Simulation summary

We ran r2SCAN on intermetallic ZrTi₃Pd₂ (P4mm) and found that its resistivity times mean free path along worst axis is 22.4 ×10⁻¹⁶ Ω m².
We ran r2SCAN on intermetallic Sc₃Pd₂PtGa₃ (P6̄2m) and found that its resistivity times mean free path along worst axis is 18.5 ×10⁻¹⁶ Ω m².
We ran r2SCAN on the barium rhodium silicide BaRh₂Si₂ (P2₁/c) and found that its resistivity times mean free path along worst axis is 72.8 ×10⁻¹⁶ Ω m².
When the calcium palladium arsenide CaPdAs (I4₁md) is calculated with r2SCAN, the resistivity times mean free path along worst axis is 27.3 ×10⁻¹⁶ Ω m².
When Y5Ir19P12 (P-62m) is calculated with r2SCAN, the resistivity times mean free path along worst axis is 152 ×10⁻¹⁶ Ω m².
When the calcium lanthanum nickel oxide CaLaNiO₄ (I4mm) is calculated with r2SCAN+U, the resistivity times mean free path along worst axis is 344 ×10⁻¹⁶ Ω m² and the spin polarisation of current is 100 %.
When RhPt2Au (R-3m) is calculated with r2SCAN, the resistivity times mean free path along worst axis is 10.7 ×10⁻¹⁶ Ω m² and the spin polarisation of current is -8 %.
We ran r2SCAN on BaRh6B4 (P6/mmm) and found that its resistivity times mean free path along worst axis is 25.4 ×10⁻¹⁶ Ω m².
We ran r2SCAN+rVV10 on K8CaSe6 (I-42m) and found that its resistivity times mean free path along worst axis is 563 ×10⁻¹⁶ Ω m².
When the potassium manganese oxide K₃Mn₂O₈ (R3̄m) is calculated with r2SCAN+U, the resistivity times mean free path along worst axis is 201 ×10⁻¹⁶ Ω m² and the spin polarisation of current is 100 %.
We ran r2SCAN on intermetallic Cu₁₄AuSn (Amm2) and found that its resistivity times mean free path along worst axis is 10.2 ×10⁻¹⁶ Ω m².
When the calcium manganese platinum germanide Ca₂MnPt₄Ge₃ (P4̄m2) is calculated with r2SCAN, the resistivity times mean free path along worst axis is 41.1 ×10⁻¹⁶ Ω m².
When YIrBN (P4/nmm) is calculated with r2SCAN, the resistivity times mean free path along worst axis is 39.0 ×10⁻¹⁶ Ω m².
When the europium iron silicide EuFe₂Si₂ (I4/mmm) is calculated with r2SCAN, the resistivity times mean free path along worst axis is 28.0 ×10⁻¹⁶ Ω m².
We ran r2SCAN on intermetallic Sc₃RuZn₂ (P4/mmm) and found that its resistivity times mean free path along worst axis is 10.7 ×10⁻¹⁶ Ω m².
We ran r2SCAN on Au2Al2Sn (I4/mmm) and found that its resistivity times mean free path along worst axis is 12.2 ×10⁻¹⁶ Ω m².
When intermetallic La₃Cu₂Au (P3̄m1) is calculated with r2SCAN, the resistivity times mean free path along worst axis is 12.0 ×10⁻¹⁶ Ω m².
When the uranium copper germanide UCu₂Ge₂ (I4/mmm) is calculated with r2SCAN, the resistivity times mean free path along worst axis is 30.7 ×10⁻¹⁶ Ω m².
When CrPd14Cu (P4/mmm) is calculated with r2SCAN, the resistivity times mean free path along worst axis is 9.06 ×10⁻¹⁶ Ω m² and the spin polarisation of current is 1 %.
We ran r2SCAN on intermetallic Ca₄Mg₂Zn₃ (C2/m) and found that its resistivity times mean free path along worst axis is 21.7 ×10⁻¹⁶ Ω m².
When CaPd7Ge2 (I4/mmm) is calculated with r2SCAN, the resistivity times mean free path along worst axis is 25.2 ×10⁻¹⁶ Ω m².
When CoGe (C2/m) is calculated with r2SCAN, the resistivity times mean free path along worst axis is 39.9 ×10⁻¹⁶ Ω m².
We ran r2SCAN on intermetallic SrAu₂Zn₃ (P6/mmm) and found that its resistivity times mean free path along worst axis is 14.6 ×10⁻¹⁶ Ω m².
We ran r2SCAN on Pd2InO4 (I41/a) and found that its resistivity times mean free path along worst axis is 628 ×10⁻¹⁶ Ω m².
When the gadolinium molybdenum carbide GdMo₄C₄ (I4/m) is calculated with r2SCAN, the resistivity times mean free path along worst axis is 18.7 ×10⁻¹⁶ Ω m².
When the niobium iron phosphide Nb₄FeP (P4/mcc) is calculated with r2SCAN, the resistivity times mean free path along worst axis is 22.9 ×10⁻¹⁶ Ω m² and the spin polarisation of current is 8 %.
When intermetallic Y₂Rh₃Cu (R3̄m) is calculated with r2SCAN, the resistivity times mean free path along worst axis is 12.2 ×10⁻¹⁶ Ω m².
We ran r2SCAN on SrIrAl (P4/nmm) and found that its resistivity times mean free path along worst axis is 65.7 ×10⁻¹⁶ Ω m².
We ran r2SCAN on intermetallic ScMnFe (Imma) and found that its resistivity times mean free path along worst axis is 20.7 ×10⁻¹⁶ Ω m².
When intermetallic La₃Rh₂PtSn₃ (P6̄2m) is calculated with r2SCAN, the resistivity times mean free path along worst axis is 33.4 ×10⁻¹⁶ Ω m².
When intermetallic Y₂Ni₃RuGa₄ (P4̄m2) is calculated with r2SCAN, the resistivity times mean free path along worst axis is 26.3 ×10⁻¹⁶ Ω m².
When 1H-CaAlSi is calculated with r2SCAN, the resistivity times mean free path along worst axis is 26.9 ×10⁻¹⁶ Ω m².